DFT results

RPA@r2SCAN predicts that Ca3ZnO4 in I4/mmm has a formation energy of -2.79 eV/atom.